When RuCoZr2Si2 (C2/m) is calculated with HSE06, the bulk elastic modulus is 196 GPa.

We ran r²SCAN on CuCsO (I4/mmm) and found that its bulk elastic modulus is 27 GPa.

We ran PBEsol on NiFr2H4 (I4/mmm) (on the lattice of Fr2PtH4) and found that its bulk elastic modulus is 10 GPa.

When Hg3S2Se (P63mc) is calculated with Stillinger-Weber (force field), the bulk elastic modulus is 62 GPa.

When CaSiSeO6 (P312) is calculated with PBEsol, the bulk elastic modulus is 134 GPa.

When GeZrO3 (R3m) is calculated with PBEsol, the bulk elastic modulus is 116 GPa.

When KAt (Fm-3m) is calculated with PBEsol, the bulk elastic modulus is 11 GPa.

When Sn2ZnNi9 (P4/mmm) is calculated with PET-OMat-S (machine-learned potential), the bulk elastic modulus is 167 GPa.